First-principles data

RPBE on r²SCAN geometries run on uncovered Pt(111) substrate, one impact of a neutral 6.8 eV Xe atom, incident at 45° from the normal, on a line that passes 1.17 Å from Pt at the top and 1.94 Å from Pt at the top, slab at 0 K, at the moment of the greatest force on the projectile (remark: not checked against measurements; one trajectory, not a mean) finished: potential energy with respect to the substrate at rest and the projectile at infinite separation = 3.89 eV
RPBE on r²SCAN geometries run on Si(100)-(2×1), with one Cl on each dimer atom, one impact of a neutral 50 eV Ar atom, incident along the normal, aimed at a point 0.1 Å from the highest atom, which is Cl, on a line that passes 0.10 Å from Cl 1.9 Å above the top and 0.67 Å from Si at the top, slab at 0 K, at the moment of the greatest force on the projectile (remark: not checked against measurements; one trajectory, not a mean) finished: potential energy with respect to the substrate at rest and the projectile at infinite separation = 26.50 eV